DFT results

| Crystal | Space group | Case | Method | Remark | Result | measured |
|---|---|---|---|---|---|---|
| C4H12F4O2Te2Sn2 | P-1 | - | HSE06+D3 | - | density 3.262 g/cm^3; mean nearest-neighbour distance 1.436 Å; a 6.024 Å; b-axis length 7.476 Å; unit-cell parameter c 8.124 Å; average distance from the Te site to its first coordination shell 1.880 Å | - |
| Sr2HfNbSe6 | P4/mmm | - | r²SCAN | - | density 5.653 g/cm^3; mean nearest-neighbour distance 2.771 Å; a 5.128 Å; unit-cell parameter c 10.28 Å; average of the 2 shortest interatomic distances from the Se site 2.566 Å | - |
| BeCu2GeS4 | Fmm2 | - | HSE06 | - | density 4.043 g/cm^3; mean nearest-neighbour distance 2.190 Å | - |
| Ag8Si | I4/mmm | - | r²SCAN | - | density 9.677 g/cm^3; mean nearest-neighbour distance 2.851 Å; a 8.647 Å; unit-cell parameter c 4.090 Å; average of the 12 shortest interatomic distances from the Ag site 2.888 Å | - |
| TiW4Se10 | P-3m1 | - | r2SCAN+rVV10 | - | density 8.304 g/cm^3; mean nearest-neighbour distance 2.545 Å; a 3.378 Å; unit-cell parameter c 31.83 Å; average of the 6 shortest interatomic distances from the Ti site 2.518 Å | - |
| Ag2CuSnS4 | I-42m | - | r²SCAN | - | density 4.953 g/cm^3; mean nearest-neighbour distance 2.361 Å; a 5.434 Å; unit-cell parameter c 11.95 Å; average of the 4 shortest interatomic distances from the Cu site 2.285 Å | - |
| CaBiSe2Br | C2/m | - | r²SCAN | - | density 5.261 g/cm^3; mean nearest-neighbour distance 2.810 Å; a 13.94 Å; b-axis length 4.177 Å; unit-cell parameter c 10.56 Å; conventional unit cell angle β 91.90 ° | - |
| Co3AgCu4In4 | P3m1 | - | GGA-PBEsol | - | density 9.508 g/cm^3; mean nearest-neighbour distance 2.577 Å; a 4.297 Å; unit-cell parameter c 10.90 Å; average distance from the Co site to its first coordination shell 2.795 Å | - |
| Li3GaN2 (lithium gallium nitride) | Ia-3 | -1% biaxial strain in the (110) plane | r²SCAN | - | density 3.665 g/cm^3; mean nearest-neighbour distance 2.007 Å; distance from lithium to the closest atom in its first coordination shell 2.036 Å; maximum first-shell bond length around lithium 2.525 Å; ε⊥ (normal to the (110) plane) 0.409 % | unstrained Li3GaN2 (cubic, Ia-3): density = 3.35 g/cm³ (experimental, not X-ray density) |
| BeCu2ZrS4 | C2 | - | HSE06 | - | density 3.952 g/cm^3; mean nearest-neighbour distance 2.209 Å | - |
| Ba6Ni5S15 | R32 | - | r²SCAN | - | density 4.453 g/cm^3; mean nearest-neighbour distance 2.479 Å; a 11.68 Å; unit-cell parameter c 15.12 Å; average distance from the S site to its first coordination shell 2.318 Å | - |
| TaW6 | C2/m | - | r²SCAN | - | density 18.79 g/cm^3; mean nearest-neighbour distance 2.735 Å; a 18.32 Å; b-axis length 4.507 Å; unit-cell parameter c 2.762 Å; conventional unit cell angle β 95.75 ° | - |
| CrFe3 | Pm-3m | - | GGA-PBEsol | doubtful | density 8.771 g/cm^3; mean nearest-neighbour distance 2.449 Å; a 3.464 Å; average of the 12 shortest interatomic distances from the Fe site 2.449 Å | - |
| ordered PdCoSi0.75Ge0.25 | Pm | - | r²SCAN | - | density 8.910 g/cm^3; mean nearest-neighbour distance 2.384 Å; a 5.244 Å; b-axis length 3.830 Å; unit-cell parameter c 7.594 Å; conventional unit cell angle β 90.39 ° | - |
| AlIn2N2P | P3m1 | - | r²SCAN | - | density 5.258 g/cm^3; mean nearest-neighbour distance 2.103 Å; a 3.560 Å; unit-cell parameter c 9.079 Å | - |
| Ba4SbTe2I | I4/mmm | - | r²SCAN | - | density 4.890 g/cm^3; mean nearest-neighbour distance 3.476 Å; a 7.074 Å; unit-cell parameter c 14.29 Å; average of the 6 shortest interatomic distances from the I site 3.617 Å | - |
| Sr4GeSeCl2 | P2/m | - | r²SCAN | - | density 3.749 g/cm^3; mean nearest-neighbour distance 3.086 Å; a 7.581 Å; b-axis length 4.552 Å; unit-cell parameter c 7.834 Å; conventional unit cell angle β 110.2 ° | - |
| CaMgSn2Al | I-4m2 | - | r²SCAN | - | density 4.226 g/cm^3; mean nearest-neighbour distance 2.975 Å; a 4.400 Å; unit-cell parameter c 13.35 Å; average of the 5 shortest interatomic distances from the Sn site 2.890 Å | - |
| Mn5Ir | Amm2 | - | r²SCAN | - | density 11.60 g/cm^3; mean nearest-neighbour distance 2.448 Å; a 4.011 Å; b-axis length 2.556 Å; unit-cell parameter c 13.04 Å; average of the 12 shortest interatomic distances from the Ir site 2.541 Å | - |
| SbIn3Te6 | P2_1/m | - | r²SCAN | - | density 5.703 g/cm^3; mean nearest-neighbour distance 2.819 Å; a 12.04 Å; b-axis length 4.360 Å; unit-cell parameter c 14.61 Å; conventional unit cell angle β 110.8 ° | - |
| face-centered cubic argon | - | - | HSE06+D3 | - | density 1.542 g/cm^3; mean nearest-neighbour distance 3.933 Å; a 5.562 Å; average of the 12 shortest interatomic distances from the Ar site 3.933 Å | density = 1.771 g/cm³ (fcc, 0 K), a = 5.316 Å (fcc, below -189.35 C) |
| Mg2LaZnSb3 | P6_3/mmc | - | HSE06 | - | density 4.862 g/cm^3; mean nearest-neighbour distance 2.842 Å; a 4.576 Å; unit-cell parameter c 23.29 Å; average distance from the Sb site to its first coordination shell 2.793 Å | - |
| Sr2CuSO6 | I4/m | - | r²SCAN | - | density 5.540 g/cm^3; mean nearest-neighbour distance 1.898 Å; a 5.190 Å; unit-cell parameter c 8.163 Å; average of the 6 shortest interatomic distances from the S site 1.698 Å | - |
| HfNb2Cr2N5 | Imm2 | - | GGA-PBEsol | - | density 8.920 g/cm^3; mean nearest-neighbour distance 2.108 Å; a 3.070 Å; b-axis length 4.293 Å; unit-cell parameter c 15.21 Å; average of the 6 shortest interatomic distances from the Hf site 2.171 Å | - |
| KMgCuSe2 | P2/c | - | GGA-PBEsol | - | density 3.709 g/cm^3; mean nearest-neighbour distance 2.543 Å; a 7.420 Å; b-axis length 5.534 Å; unit-cell parameter c 6.541 Å; conventional unit cell angle β 108.2 ° | - |
| W3S2Te4 | P3m1 | - | rev-vdW-DF2 | - | density 8.887 g/cm^3; mean nearest-neighbour distance 2.636 Å; a 3.399 Å; unit-cell parameter c 21.02 Å; average of the 6 shortest interatomic distances from the W site 2.636 Å | - |
| Co2Pd2Fe3 | I4mm | - | GGA-PBEsol | - | density 9.683 g/cm^3; mean nearest-neighbour distance 2.453 Å; a 2.749 Å; unit-cell parameter c 22.61 Å; average of the 12 shortest interatomic distances from the Fe site 2.574 Å | - |
| NiAg4 | I4/mmm | - | r²SCAN | - | density 10.26 g/cm^3; mean nearest-neighbour distance 2.737 Å; a 2.880 Å; unit-cell parameter c 19.12 Å; average of the 12 shortest interatomic distances from the Ag site 2.850 Å | - |
| GaAlBSb3 | Cm | - | r²SCAN | - | density 5.190 g/cm^3; mean nearest-neighbour distance 2.424 Å; a 13.76 Å; b-axis length 4.112 Å; unit-cell parameter c 5.921 Å; conventional unit cell angle β 115.4 ° | - |
| Fe2AsO | Imma | - | GGA-PBEsol | - | density 5.804 g/cm^3; mean nearest-neighbour distance 2.091 Å; a 4.489 Å; b-axis length 4.490 Å; unit-cell parameter c 11.51 Å; average of the 20 shortest interatomic distances from the As site 3.251 Å | - |
| Hf6MoSi | Pm-3 | - | r²SCAN | - | density 12.52 g/cm^3; mean nearest-neighbour distance 2.780 Å; a 5.412 Å; average of the 12 shortest interatomic distances from the Mo site 3.023 Å | - |
| TlCrO2Cl2 | Pmm2 | no spin | r2SCAN+rVV10 | - | density 5.352 g/cm^3; mean nearest-neighbour distance 2.193 Å | - |